Simulation summary

Within PBEsol, Cu3FeSe2S2 (space group Cmm2) (1 + 1 superlattice) is found to have a S–neighbour distance averaged over the 4 closest atoms of 2.229 Å. MgCu2SnSe2S2 (space group P2) (1/1 SL) was studied in r2SCAN, where its S–neighbour distance averaged over the 4 closest atoms equals 2.376 Å and its Se–neighbour distance averaged over the 4 closest atoms equals 2.501 Å. Within HSE06, Zn2In2As2SeS (space group Pm) (2 + 2 superlattice) is found to have a S–neighbour distance averaged over the 4 closest atoms of 2.500 Å and a Se–neighbour distance averaged over the 4 closest atoms of 2.587 Å. MgZn3Hg2S2Se4 (space group Cm) was studied in HSE06, where its S–neighbour distance averaged over the 4 closest atoms equals 2.473 Å. Within r2SCAN, CuInSeS (space group Pm) (2/2 SL) is found to have a S–neighbour distance averaged over the 4 closest atoms of 2.405 Å and a Se–neighbour distance averaged over the 4 closest atoms of 2.521 Å. Within HSE06, Mg3Cd3SeSTe4 (space group Cm) (2 + 2 superlattice) is found to have a S–neighbour distance averaged over the 4 closest atoms of 2.545 Å and a Se–neighbour distance averaged over the 4 closest atoms of 2.639 Å. Within r2SCAN, Cd3Zn3S2Te4 (space group Pm) is found to have a S–neighbour distance averaged over the 4 closest atoms of 2.542 Å.